Formula	Case	Method	²⁷Al quadrupolar coupling constant [MHz]	Voronoi atomic spin population ρ [electrons]
wurtzite aluminum nitride	Ti–Ca complex (Ti_Al–Ca_Al), charge +1, spin 1/2, about C1 symmetry, nucleus: Al with 4 N at 1.86 to 1.94 Å, 1.94 Å from the atom with the most spin	DD-PBE0 on HSE06 geometries	9.62	-0.001